Relaxed structures from a DFT study of CHCC adsorbed on Al/Ru-terminated RuAl(110)

They can include metastable forms and reference structures, such as a clean host or a free molecule. Learned potentials proposed many of the starting structures, and made any amorphous part.

A slab (Al32C3HRu32), relaxed in rev-vdW-DF2 with the first 32 atoms held:
68
Lattice="10.3674 0 0 -3.4558 9.7744 0 0 0 22.5" pbc="T T F"
Ru 0.864 1.222 6
Al 3.456 1.222 6
Ru 6.048 1.222 6
Al 8.639 1.222 6
Al 0 3.665 6
Ru 2.592 3.665 6
Al 5.184 3.665 6
Ru 7.776 3.665 6
Ru -0.864 6.109 6
Al 1.728 6.109 6
Ru 4.32 6.109 6
Al 6.912 6.109 6
Al -1.728 8.553 6
Ru 0.864 8.553 6
Al 3.456 8.553 6
Ru 6.048 8.553 6
Al 0 0 8.116
Ru 2.592 0 8.116
Al 5.184 0 8.116
Ru 7.776 0 8.116
Ru -0.864 2.444 8.116
Al 1.728 2.444 8.116
Ru 4.32 2.444 8.116
Al 6.912 2.444 8.116
Al -1.728 4.887 8.116
Ru 0.864 4.887 8.116
Al 3.456 4.887 8.116
Ru 6.048 4.887 8.116
Ru -2.592 7.331 8.116
Al 0 7.331 8.116
Ru 2.592 7.331 8.116
Al 5.184 7.331 8.116
Ru 0.846 1.227 10.209
Al 3.436 1.214 10.207
Ru 6.028 1.206 10.182
Al 8.634 1.205 10.24
Al 0.021 3.682 10.204
Ru 2.602 3.668 10.196
Al 5.187 3.701 10.224
Ru 7.795 3.655 10.244
Ru -0.868 6.117 10.2
Al 1.727 6.115 10.224
Ru 4.314 6.118 10.224
Al 6.899 6.094 10.232
Ru 6.045 8.549 10.224
Al -1.721 8.556 10.216
Ru 0.868 8.555 10.204
Al 3.46 8.554 10.19
Al 6.703 2.414 12.193
Ru 2.604 0.001 12.311
Al 5.163 0.023 12.337
Al 1.687 2.439 12.321
Ru 4.217 2.47 12.282
Al -1.664 4.895 12.336
Ru 0.891 4.905 12.301
Al 3.459 4.939 12.333
Ru -2.558 7.315 12.296
Al 0.042 7.335 12.348
Al 5.226 7.322 12.345
Ru 2.648 7.4 12.299
Al -3.408 9.725 12.3
Ru -0.853 2.441 12.382
Ru 7.779 0.027 12.451
Ru 6.117 4.867 12.485
C 8.115 1.551 13.627
C 8.059 2.888 13.863
C 7.116 3.944 13.952
H 6.75 4.24 14.953

A slab (Al32C3HRu32), relaxed in rev-vdW-DF2 with the first 32 atoms held:
68
Lattice="10.3674 0 0 -3.4558 9.7744 0 0 0 22.5" pbc="T T F"
Ru 0.864 1.222 6
Al 3.456 1.222 6
Ru 6.048 1.222 6
Al 8.639 1.222 6
Al 0 3.665 6
Ru 2.592 3.665 6
Al 5.184 3.665 6
Ru 7.776 3.665 6
Ru -0.864 6.109 6
Al 1.728 6.109 6
Ru 4.32 6.109 6
Al 6.912 6.109 6
Al -1.728 8.553 6
Ru 0.864 8.553 6
Al 3.456 8.553 6
Ru 6.048 8.553 6
Al 0 0 8.116
Ru 2.592 0 8.116
Al 5.184 0 8.116
Ru 7.776 0 8.116
Ru -0.864 2.444 8.116
Al 1.728 2.444 8.116
Ru 4.32 2.444 8.116
Al 6.912 2.444 8.116
Al -1.728 4.887 8.116
Ru 0.864 4.887 8.116
Al 3.456 4.887 8.116
Ru 6.048 4.887 8.116
Ru -2.592 7.331 8.116
Al 0 7.331 8.116
Ru 2.592 7.331 8.116
Al 5.184 7.331 8.116
Ru 0.867 1.225 10.222
Ru 6.035 1.237 10.238
Al 8.634 1.216 10.223
Ru 2.608 3.649 10.206
Al 0.004 3.675 10.213
Al 5.193 3.692 10.201
Ru 7.785 3.671 10.194
Ru -0.865 6.111 10.209
Al 1.725 6.086 10.204
Ru 4.312 6.122 10.203
Al 6.912 6.118 10.224
Ru 0.849 8.523 10.169
Al -1.738 8.553 10.203
Al 3.48 8.57 10.234
Ru 6.045 8.563 10.227
Al 3.447 1.21 10.265
Al 1.711 9.575 12.172
Al -0.002 0.021 12.34
Ru -0.859 2.459 12.296
Al 1.693 2.488 12.296
Al 6.931 2.532 12.321
Al 3.459 4.841 12.323
Ru 0.852 4.907 12.311
Ru 6.034 4.91 12.3
Al 8.621 4.908 12.346
Ru 2.62 7.237 12.285
Al 0.002 7.337 12.342
Ru -2.558 7.379 12.312
Al 5.207 7.361 12.333
Ru 4.289 2.447 12.422
Ru 2.619 0.028 12.462
Ru 7.729 0.071 12.459
C 6.333 0.736 13.654
C 3.689 1.073 13.934
C 5.094 1.104 13.938
H 3.115 1.319 14.838

A slab (Al32C3HRu32), relaxed in rev-vdW-DF2 with the first 32 atoms held:
68
Lattice="10.3674 0 0 -3.4558 9.7744 0 0 0 22.5" pbc="T T F"
Ru 0.864 1.222 6
Al 3.456 1.222 6
Ru 6.048 1.222 6
Al 8.639 1.222 6
Al 0 3.665 6
Ru 2.592 3.665 6
Al 5.184 3.665 6
Ru 7.776 3.665 6
Ru -0.864 6.109 6
Al 1.728 6.109 6
Ru 4.32 6.109 6
Al 6.912 6.109 6
Al -1.728 8.553 6
Ru 0.864 8.553 6
Al 3.456 8.553 6
Ru 6.048 8.553 6
Al 0 0 8.116
Ru 2.592 0 8.116
Al 5.184 0 8.116
Ru 7.776 0 8.116
Ru -0.864 2.444 8.116
Al 1.728 2.444 8.116
Ru 4.32 2.444 8.116
Al 6.912 2.444 8.116
Al -1.728 4.887 8.116
Ru 0.864 4.887 8.116
Al 3.456 4.887 8.116
Ru 6.048 4.887 8.116
Ru -2.592 7.331 8.116
Al 0 7.331 8.116
Ru 2.592 7.331 8.116
Al 5.184 7.331 8.116
Ru 0.863 1.224 10.204
Al 3.466 1.213 10.212
Ru 6.05 1.229 10.217
Al 8.646 1.217 10.223
Ru 2.577 3.634 10.179
Al -0.007 3.673 10.221
Al 5.197 3.656 10.247
Ru 7.77 3.66 10.217
Ru -0.857 6.113 10.217
Al 1.706 6.125 10.24
Ru 4.345 6.134 10.179
Al 6.923 6.103 10.212
Ru 0.863 8.545 10.217
Al -1.736 8.559 10.231
Al 3.446 8.557 10.221
Ru 6.045 8.553 10.204
Al 3.389 4.934 12.017
Ru 2.623 0.05 12.303
Al 6.966 2.405 12.319
Ru -0.84 2.456 12.308
Al 1.719 2.454 12.324
Al -1.713 4.876 12.343
Al 5.171 7.335 12.324
Ru 7.739 7.285 12.302
Al -0.066 7.378 12.32
Ru 4.316 9.748 12.308
Al -3.438 9.762 12.35
Al 1.743 9.764 12.343
Ru 4.349 2.457 12.43
Ru 0.868 4.925 12.431
Ru 6.045 4.855 12.43
Ru 2.558 7.314 12.431
C 4.443 4.19 13.588
C 2.317 5.693 13.897
C 3.444 4.896 14.095
H 1.757 6.089 14.758
